Crystal	Space group	Theory	Calculated band gap [eV]
Hg3SeTe2	I-4m2	DFT (r2SCAN)	0.00